Computed values

Q: What does PBEsol give for cubic perovskite CsMgF3?
A: The mean atomic volume is 15 Å³/atom.